InGaZnO₄ (amorphous, low density, 5.53 g/cm³), Zn atom (neighbours O at 1.98, 2.05, 2.08 and 2.09 Å; H at 1.75 Å; nearest metal Ga at 3.03 Å; 1.75 Å from the defect) at interstitial H (charge -1; as H on metal; nearest metals Zn at 1.8 Å, In at 1.9 Å, Ga at 2.6 Å, Zn at 2.7 Å and Ga at 3.4 Å) | r2SCAN ΔSCF (remark: not checked against measurements; a learned potential made the glass; usually not the lowest form at this charge; without the cell's charged background, about 0.2 eV higher per unit of positive charge) | Zn 2p core-level shift (CLS) from the mean Zn binding energy in the pristine film: 0.12 eV